formula, system, method, remark, E_HOMO − E_vac of the slab before reaction [eV], vacuum-referenced lowest unoccupied eigenvalue of the slab prior to the step [eV], "highest occupied orbital energy ε_HOMO of the slab relative to E_vac (post-step, any volatile product removed) [eV]"
Si(100)-2×1 with the dangling bond of every dimer atom saturated by one H, "etch step (*Si)2(*SiH)Si• + CF4(g) → (*Si)2(*SiH)SiF + CF3(g) (the dangling bond taking F from CF4), simulation box with 1.18 nm² in-plane area", r²SCAN+rVV10, "its k-points omit Γ, so the gap may be too wide", -5.10, -3.97, -5.44